Formula; Symmetry; Case; Theory; Remark; γ_surf [J/m^2]; measured
LaRu2NiGa4(10-10); R-3m, rhombohedral; 3.6 Å thin film; HSE12s; doubtful: it includes the strain energy of another functional's geometry; 1.49; -
perovskite CaSnO3(100); -; 11.4 Å thin film; DFT-r2SCAN; -; 1.49; -
Au2Sb(11-20); P63/mmc, hexagonal; 8.3 Å thin film; MS-PBEl; doubtful: it includes the strain energy of another functional's geometry; 0.77; -
Fe3Ni; R-3m; (0001) surface, 6.5 Å film; HISS; doubtful: it includes the strain energy of another functional's geometry; 1.90; -
Ni2AgAl3; P4/mmm; (110) surface, 10.2 Å film; rev-vdW-DF2; doubtful: it includes the strain energy of another functional's geometry; 1.51; -
RuB(100); I41md, tetragonal; 8.5 Å thin film; rMS-RPBEl; doubtful: it includes the strain energy of another functional's geometry; 3.24; -
frankdicksonite (BaF2); -; (110) surface, 4.3 Å thin film; DFT-PBEsol; -; 0.40; BaF2 (fluorite, Fm-3m): surface energy 0.28 J/m² (controlled cleavage)
PtCu; I41/amd; (001) surface, 20.9 Å film; DFT-PBEsol; -; 2.13; -
Al3AsSb2(100); I-4m2, tetragonal; 10.6 Å thin film; r2SCAN+rVV10; -; 0.80; -
VCr3(001); Cmcm, orthorhombic; 6.0 Å thin film; optPBE-vdW; doubtful: it includes the strain energy of another functional's geometry; 3.28; -
SrPt2InSb(100); P21/m, monoclinic; 9.4 Å thin film; DFT-PBEsol; -; 0.82; -
RhBiSe(001); P213, cubic; 12.6 Å thin film; r2SCAN+D3(BJ)-ATM; -; 1.03; -
VNiGa; P63/mmc; (11-20) surface, 8.2 Å film; DFT (LDA); doubtful: it includes the strain energy of another functional's geometry; 2.22; -
MnRhCoSi(110); F-43m, cubic; 4.1 Å thin film; DFT-r2SCAN; doubtful: it includes the strain energy of another functional's geometry; 1.97; -
Ti4Ru5Ge; P4/mmm; (101) surface, 11.9 Å film; DFT-r2SCAN; -; 2.93; -
Hf2C(110); Fd-3m, cubic; 8.1 Å thin film; DFT-PBEsol; -; 3.10; -